DFT results

monoclinic HfO2(-111) fluorinated to 18.3 F atoms/nm², O atom (bonded to C and Si, and to Hf of the surface) of intact adsorbed SiMe3(OMe), coverage 0.76 per nm² by PBEsol ΔSCF on r2SCAN+rVV10 geometries (remark: not checked against measurements; the surface is metastable, as it has a lower form; a bond of the surface opens) -> core-level O 1s binding-energy shift (relative to O bonded to C and Si in gaseous SiMe3(OMe)) 2.44 eV
monoclinic HfO2(001) film on an amorphous SiO2 substrate, O atom (bonded to 2 Si at 1.61 to 1.63 Å with an angle of 149°; 3.4 Å from the defect's centre; 1.4 Å into the amorphous SiO2 from the interface) at an O vacancy (charge 0; 4.6 Å into the amorphous SiO2 from the interface) in a stack by PBEsol ΔSCF on HSE06 geometries (remark: atoms' shifts narrowly missed their lab check; one small model of the interface) -> O 1s CLS vs. the same atom with the defect absent 0.01 eV, O 1s initial-state shift referenced to the same atom without the defect 0.08 eV, core-hole screening contribution to the O 1s shift with respect to the same atom in the absence of the defect -0.07 eV
zinc-blende GaAs [No. 216], Sn atom occupying a Ga lattice site neighboring an O atom occupying an As lattice site (Sn_Ga–O_As), charge 0, atom: O with 3 Ga at 2.00 Å, part of the defect by PBEsol ΔSCF on r2SCAN geometries (remark: such values missed their lab check; one k-point can split like atoms by about 0.3 eV; less sure, as charge may have moved towards the hole) -> ΔEB(O 1s) relative to O_As (q = +1) -0.50 eV
In-Ga-Zn oxide (amorphous, 5:1:3 metal atomic ratio), O atom (neighbours Ga at 1.83 Å (which has 4 O), In at 2.08 Å (6 O), In at 2.14 Å (5 O), In at 2.34 Å (6 O); 2.61 Å from the defect) at interstitial H (charge -1; as H on metal; nearest metals In at 2.0 Å, In at 2.0 Å, Zn at 2.6 Å, Zn at 3.0 Å and Ga at 3.2 Å) by HSE06 ΔSCF on r2SCAN geometries (remark: not checked against measurements; a learned potential made the glass; usually not the lowest form at this charge; without the cell's charged background, about 0.2 eV higher per unit of positive charge) -> XPS chemical shift ΔEb of the O 1s level relative to its mean in the defect-free film 0.14 eV